Calculated properties

r2SCAN meta-GGA run on Zn4B6O12Se (space group I-43m) finished: nearest-neighbour bond length d(B–O) = 1.48 angstrom, nearest-neighbour bond length d(Zn–O) = 1.96 angstrom, nearest-neighbour bond length d(Zn–Se) = 2.36 angstrom
r²SCAN shifted to the HSE06 gap run on KIn(BF4)2 (space group P-3) finished: refractive index extrapolated to infinite wavelength = 1.43, ion-clamped dielectric constant = 2.05, 589 nm refractive index = 1.45, zero-frequency electronic birefringence Δn(0) = 0.002, refractive-index anisotropy at 589 nm = 0.002, V_d = 37
r2SCAN meta-GGA run on CoNi2CuN (space group P4/mmm) (remark: metallic, and in good metals electrons carry most of the heat) finished: bulk/shear modulus ratio = 2.69, longitudinal wave velocity = 6.24 km s⁻¹, S-wave velocity V_S = 3.11 km s⁻¹, average elastic wave velocity v_m = 3.49 km s⁻¹, characteristic Debye temperature Θ = 479 K, amorphous limit of the lattice thermal conductivity = 1.5 W/m-K
r2SCAN meta-GGA run on LaPtCu4 (space group F-43m) finished: La 5d electron count per atom (filled states) = 2.8, barycentre of the filled part of the La 5d band referenced to the Fermi energy = -3.05 eV, La 4f electron count per atom (filled states) = 0.2, barycentre of the filled part of the La 4f band referenced to the Fermi energy = -2.58 eV, Pt 5d electron count per atom (filled states) = 9.1, barycentre of the filled part of the Pt 5d band referenced to the Fermi energy = -2.79 eV
r²SCAN+U run on CoF2 (space group Pnma) finished: elastic stiffness constant C11 = 67.2 GPa, elastic stiffness constant C12 = 29.0 GPa, elastic stiffness constant C13 = 15.3 GPa, elastic stiffness constant C22 = 148 GPa, elastic stiffness constant C23 = 26.7 GPa, elastic stiffness constant C33 = 28.3 GPa
r²SCAN+U run on Mg2FeWO6 (space group P2_1/c) finished: maximum integrated spin magnetization within an atomic sphere = 3.36 Bohr magnetons, E(best non-AM order) − E(best AM order) = -4.1 meV per magnetic atom
r²SCAN+rVV10 run on Y8C3O (space group R-3m) finished: carbon electric field gradient (V_zz) = 0.65 ×10²¹ V/m², EFG asymmetry (C) = 0.84, oxygen electric field gradient (V_zz) = 0.51 ×10²¹ V/m², EFG asymmetry (O) = 0.00, absolute value of the nuclear quadrupole coupling constant of oxygen = 0.316 MHz, max. NQR freq. (O) = 0.095 MHz
r2SCAN meta-GGA run on ScTiSn (space group P4/nmm) finished: Sn 5p electron count per atom (filled states) = 3.4, barycentre of the filled part of the Sn 5p band referenced to the Fermi energy = -2.55 eV
r2SCAN meta-GGA run on HfTiCu2Ge4 (space group P4mm) finished: ε″ (interband, 0.5 eV) = 43, ε″ (interband, 0.75 eV) = 28, ε″ (interband, 1 eV) = 28, ε″ (interband, 1.25 eV) = 38, ε″ (interband, 1.5 eV) = 33, ε″ (interband, 2 eV) = 25
r²SCAN+rVV10 shifted to the HSE06 gap run on C16H18O8Zn (space group C2) finished: threshold energy for direct absorption of 1 per micrometer = 4.95 eV, computed offset of the absorption onset above the band gap = 0.08 eV, threshold energy for direct absorption of 10 per micrometer = 4.97 eV, coefficient of direct absorption for 589 nm light = 0.00 per μm, ideal solar cell efficiency for a 0.5 μm thick absorber with direct absorption only = 0.0 %
r2SCAN meta-GGA run on Rb2AuH3 (space group C2/c) finished: pressure derivative of the band gap = 13.1 meV/GPa, computed volume deformation potential of the band gap a_V = -0.14 eV, computed a_V (lowest direct gap) = 0.59 eV, bulk modulus under hydrostatic loading = 11.0 GPa
r2SCAN meta-GGA run on Sr2Ir2Zn (space group Immm) finished: density of states at the Fermi energy = 0.45 per eV per atom